At the LDA level, FeRhPd$_{2}$ intermetallic (P4/mmm) (up-up-down magnetic order) (remark: doubtful) shows an energy relative to the FM-initialized state of 32.55 meV per Fe atom.
At the PET-OMat-S (machine-learned potential) level, Hf8V3CrIr4 (Pm-3m) (remark: without LO-TO splitting) shows a maximum zone-center phonon frequency (no LO-TO splitting) of 221 cm^-1.
At the HISS level, Fe$_{4}$PtPd$_{3}$ intermetallic (P4/mmm) (at the lattice parameters of Fe$_{4}$CoPd$_{3}$) shows a net magnetic moment μ of 1.80 μB per atom.
In experiments on unstrained Al2S3 (P61), the band gap is 4.1 eV. At the HSE06 level, Al2S3 (Cm) (on the lattice of Ga2S3) shows a calculated direct gap E$_{g}$,dir of 2.853 eV.
According to r2SCAN, BaCd3O4 (Cmmm) has a ρ$_{calc}$ of 7.475 g/cc, a nearest-neighbor distance averaged over all atoms of 2.404 Å, an a of 6.945 Å, a lattice constant b of 9.840 Å, a unit-cell parameter c of 3.501 Å and an average distance from the Cd site to its 6 nearest neighbors of 2.427 Å.
At the mBEEF level, the vanadium selenide V$_{2}$Se$_{5}$ (Pmmn) (remark: doubtful: it includes the strain energy of another functional's geometry) shows a ΔH$_{f}$ of -0.32 eV/atom.
At the rVV10 level, C$_{18}$H$_{8}$Se$_{4}$ (P2$_{1}$/c) shows an atomic volume of 12.6 Å³/atom.
At the vdW-DF3-opt1 level, the strontium cadmium hydride SrCd$_{2}$H$_{6}$ (C2/m) (remark: doubtful: it includes the strain energy of another functional's geometry) shows a ΔH$_{f}$ of -0.02 eV/atom.
At the HSE06 level, CsNa$_{2}$SbSe$_{4}$ (I$\bar{4}$2m) shows a ΔH$_{f}$ of -0.90 eV/atom.
At the PET-OMat-S (machine-learned potential) level, ordered Ga$_{0.5}$Al$_{0.5}$Sb$_{0.625}$As$_{0.375}$ (P3m1) shows a ΔH$_{f}$ of -0.21 eV/atom.
According to HSE12s, Hg$_{3}$Zn$_{2}$CdSe$_{3}$Te$_{3}$ (Cm) has a calculated band gap of 0.52 eV.
According to MACE-MPA-0 (machine-learned potential), La2Ni4AlSi3 (P-4m2) has an elastic stiffness coefficient c$_{44}$ of 58.30 GPa, a Poisson's ratio (Hill) of 0.288, a polycrystalline longitudinal elastic wave velocity v$_{l}$ of 5.135 km/s, a transverse sound velocity v$_{t}$ of the polycrystalline aggregate of 2.800 km/s and a Debye temperature Θ$_{D}$ from the average sound velocity of 365.0 K.
At the LDA level, NbPd intermetallic (P2/m) shows an electronic DOS in a window of about ±0.2 eV centered on the Fermi energy of 0.733 states/eV per atom.
According to r2SCAN, the copper cadmium hafnium selenide Cu$_{2}$CdHfSe$_{4}$ (Aem2) has a ρ$_{calc}$ of 6.228 g/cc, a nearest-neighbor distance averaged over all atoms of 2.440 Å, an a of 8.112 Å, a lattice constant b of 8.329 Å and a unit-cell parameter c of 11.58 Å.
At the PBEsol level, CuBi$_{2}$S$_{3}$F (P2$_{1}$/m) (ε_[010] = -1%, uniaxial) shows a strain energy of 0.268 meV per atom and a uniaxial stress (+ tensile, − compressive) of -0.327 GPa.
According to LDA, YRh$_{2}$B$_{2}$C (I4/mmm) has an electronic DOS in a window of about ±0.2 eV centered on the Fermi energy of 0.339 states/eV per atom.